First-principles data

## Cu(100) (clean surface), ordered monolayer of the carboxylic acid C13H26O2 (R-COOH → RCOO* + ½ H2, R = dodecyl), 4.51 molecules per nm², 2 per cell
optB88-vdW on rev-vdW-DF2 geometries results
remark: this kind of calculation missed its lab check; such changes were mostly too negative; noisy by about 0.05 eV
work-function modification Δϕ due to the coating: -0.68 eV

## bare W(110), ordered monolayer of the alcohol C4H10O (R-OH → RO* + ½ H2, R = butyl), 4.04 molecules per nm², 2 per cell
rev-vdW-DF2 results
remark: this kind of calculation missed its lab check; such changes were mostly too negative
work-function modification Δϕ due to the coating: -2.20 eV

## bare TiN(100), ordered monolayer of the thiol C2H6S (R-SH → RS* + ½ H2, R = ethyl), 3.2 molecules per nm², 2 per cell
BEEF-vdW on rev-vdW-DF2 geometries results
remark: this kind of calculation missed its lab check; such changes were mostly too negative
work-function modification Δϕ due to the coating: 0.89 eV

## TiO2(101) (anatase, clean surface), ordered monolayer of the sulfonic acid C4H10O3S (R-SO3H → RSO3* + H*, R = butyl, H* on a surface anion), 5.17 molecules per nm², 2 per cell
rev-vdW-DF2 results
remark: this kind of calculation missed its lab check; such changes were mostly too negative
Φ_coated − Φ_uncoated (step in E_vac at zero band bending): -0.91 eV

## Mo(110) (clean surface), ordered monolayer of the phosphonic acid C8H19O3P (R-PO(OH)2 → RPO3H* + ½ H2, R = octyl), 4.77 molecules per nm², 1 per cell
r2SCAN+rVV10 on rev-vdW-DF2 geometries results
remark: this kind of calculation missed its lab check; such changes were mostly too negative
work-function modification Δϕ due to the coating: -2.83 eV

## unmodified Cu2O (111) surface, ordered monolayer of the carboxylic acid C7H6O2 (R-COOH → RCOO* + H*, R = phenyl, H* on a surface anion), 4.84 molecules per nm², 3 per cell
rev-vdW-DF2 results
remark: this kind of calculation missed its lab check; such changes were mostly too negative; a non-stoichiometric surface may be more stable; not every molecule is bonded to the surface; protons moved, so the layer isn't quite the equation's product; includes a rearrangement of the surface
Φ_coated − Φ_uncoated (step in E_vac at zero band bending): -1.71 eV

## hydroxylated α-Al2O3(0001) surface with 15.3 bridging OH groups per nm², ordered monolayer of the silanetriol C12H25F3O3Si (O-H* + R-Si(OH)3 → O-Si(OH)2R* + H2O, R = 12,12,12-trifluorododecyl), 3.41 molecules per nm², 2 per cell
r2SCAN+rVV10 on rev-vdW-DF2 geometries results
remark: this kind of calculation missed its lab check; such changes were mostly too negative; the silanes aren't cross-linked
Φ_coated − Φ_uncoated (step in E_vac at zero band bending): 2.76 eV

## pristine m-HfO2(001), ordered monolayer of the alcohol C18H38O (R-OH → RO* + H*, R = octadecyl, H* on a surface anion), 2.53 molecules per nm², 2 per cell
optB88-vdW on rev-vdW-DF2 geometries results
remark: this kind of calculation missed its lab check; such changes were mostly too negative
Φ_coated − Φ_uncoated (step in E_vac at zero band bending): -1.14 eV

## Ru(0001) (clean surface), ordered monolayer of the phosphonic acid C6H7O3P (R-PO(OH)2 → RPO3* + H2, R = phenyl), 4.54 molecules per nm², 2 per cell
BEEF-vdW on rev-vdW-DF2 geometries results
remark: this kind of calculation missed its lab check; such changes were mostly too negative
work-function modification Δϕ due to the coating: -1.13 eV

## bare monoclinic WO3(001), ordered monolayer of the phosphonic acid C12H27O3P (R-PO(OH)2 → RPO3H* + H*, R = dodecyl, H* on a surface anion), 1.84 molecules per nm², 1 per cell
r2SCAN+rVV10 on rev-vdW-DF2 geometries results
remark: this kind of calculation missed its lab check; such changes were mostly too negative; protons moved, so the layer isn't quite the equation's product
Φ_coated − Φ_uncoated (step in E_vac at zero band bending): -1.13 eV